Simulation summary

We ran MS2 on Cr2PtRh5 in P4/mmm (far pair) and found that its density of states within about 0.4 eV of the Fermi level is 0.870 states/eV per atom, its spin polarisation near the Fermi level is 27.36 %, its net spin moment of the cell is 6.921 μB and its largest spin moment on one atom is 2.301 μB.

When Bi substituting for Sn in Ti2Sn in P63/mmc (1 in 12) is calculated with optB88-vdW (remark: doubtful: the average over energy may be far from the value at the Fermi level itself, and can even change the other way), the density of states within about 0.4 eV of the Fermi level is 0.977 states/eV per atom.

When a substitutional P impurity at the Te site (next to 1 Cu and 2 Pd) in PdCuTe4 in P2/m, monoclinic (1 out of 32) is calculated with LDA, the density of states within about 0.4 eV of the Fermi level is 0.513 states/eV per atom.

We ran optB88-vdW on Ca4Ru2CoIrSn8 in Cm, monoclinic and found that its density of states within about 0.4 eV of the Fermi level is 0.536 states/eV per atom.

When a neutral Fe-on-Co antisite (8-fold site) in Fe2Co3 in I4/mmm, tetragonal (supercell of 25 atoms) is calculated with HISS, the density of states within about 0.4 eV of the Fermi level is 0.190 states/eV per atom, the spin polarisation near the Fermi level is 8.26 %, the net spin moment of the cell is 58.26 μB and the largest spin moment on one atom is 3.280 μB.

When a neutral La vacancy (site 3 of 3) in La3Ti4O12 in Amm2 (38-atom cell) is calculated with r2SCAN+D3(BJ), the density of states within about 0.4 eV of the Fermi level is 0.428 states/eV per atom.

We ran mBEEF on a neutral Co vacancy in La7YCo3 in P3 (33-atom cell) and found that its density of states within about 0.4 eV of the Fermi level is 1.160 states/eV per atom.

We ran HISS on HfRuPtSi2 in I-4m2 and found that its density of states within about 0.4 eV of the Fermi level is 0.262 states/eV per atom.

When a neutral Se-site vacancy (site 3 of 5) in ordered Zr0.2Ti0.8Se2 in P-3m1, trigonal (supercell of 45 atoms) is calculated with r²SCAN, the density of states within about 0.4 eV of the Fermi level is 0.392 states/eV per atom.

We ran HSE06 on a neutral Nb-site vacancy (next to 4 C and 2 N) in ZrNbCN in Pmm2, orthorhombic (supercell of 32 atoms) and found that its density of states within about 0.4 eV of the Fermi level is 0.245 states/eV per atom.

We ran r2SCAN+rVV10 on a neutral Zn-site vacancy (5-fold site) in Sr2Pd4Zn3Al in P-4m2, tetragonal (supercell of 30 atoms) and found that its density of states within about 0.4 eV of the Fermi level is 0.356 states/eV per atom.

We ran r²SCAN on a substitutional Hf impurity at the Sn site in NbV2Sn2S10 in P-3m1, trigonal (1 out of 6) and found that its density of states within about 0.4 eV of the Fermi level is 0.395 states/eV per atom, its spin polarisation near the Fermi level is 67.87 %, its net spin moment of the cell is 7.283 μB and its largest spin moment on one atom is 1.267 μB.

When Zr4O in R-3 is calculated with PBEsol, the density of states within about 0.4 eV of the Fermi level is 0.699 states/eV per atom.

We ran r²SCAN on a substitutional Cd impurity at the Sn site in Ti6PtSn2 in P-62m, hexagonal (1 out of 6) and found that its density of states within about 0.4 eV of the Fermi level is 1.000 states/eV per atom.

When a neutral Nb-on-Cr antisite in Nb2Cr3Al in R-3m, rhombohedral (supercell of 24 atoms) is calculated with LDA, the density of states within about 0.4 eV of the Fermi level is 0.669 states/eV per atom.

When Y2PdAu3Ga4 in P-4m2, tetragonal is calculated with HISS, the density of states within about 0.4 eV of the Fermi level is 0.365 states/eV per atom.

When a substitutional Pb impurity at the In site (next to 6 Cu) in CoCuIn2 in P6/mmm, hexagonal (1 out of 18) is calculated with PBEsol, the density of states within about 0.4 eV of the Fermi level is 0.710 states/eV per atom, the spin polarisation near the Fermi level is -51.33 %, the net spin moment of the cell is 8.617 μB and the largest spin moment on one atom is 0.989 μB.

When HfSeTe in P3m1 is calculated with HSE12s, the density of states within about 0.4 eV of the Fermi level is 0.115 states/eV per atom.

We ran SCAN on C40 vanadium disilicide and found that its density of states within about 0.4 eV of the Fermi level is 0.444 states/eV per atom.

When a substitutional K impurity at the Sr site (3-fold site) in Sr2Ag in C2/m, monoclinic (1 out of 24) is calculated with r²SCAN, the density of states within about 0.4 eV of the Fermi level is 0.772 states/eV per atom.

We ran HISS on a neutral Ti-on-Pd antisite (site 2 of 4) in YTi2Pd9 in P4/mmm, tetragonal (supercell of 24 atoms) and found that its density of states within about 0.4 eV of the Fermi level is 0.329 states/eV per atom.

We ran PBEsol on NbW3Al2N6 in R3, rhombohedral and found that its density of states within about 0.4 eV of the Fermi level is 0.408 states/eV per atom, its shear modulus (Hill average) is 46.94 GPa, its Young's modulus (Hill average) is 132.8 GPa, its elastic constant C11 is 345.8 GPa, its elastic constant C12 is 198.6 GPa and its elastic constant C13 is 189.7 GPa.

We ran r²SCAN on ScPtAu in I4mm, tetragonal and found that its density of states within about 0.4 eV of the Fermi level is 0.433 states/eV per atom.

We ran r²SCAN on a substitutional Nb atom (11-fold site) in omega-titanium (1 out of 48) and found that its density of states within about 0.4 eV of the Fermi level is 1.052 states/eV per atom.